Calculated properties

At the PBEsol + Landauer transport level, sulfur at a Σ5 (001) twist grain boundary in face-centered cubic rhodium (substituting for Rh, 1.38 solute atoms per nm²) (remark: the same calculation in r2SCAN missed its lab check on pure metals' clean boundaries; may not be converged) shows a specific resistance added to the clean boundary's of 0.059 fΩ m², a specific resistance of 0.480 fΩ m², a mean electron reflection probability of 53.2 % and a Landauer conductance per area of 1.108 ×10¹⁵ S/m².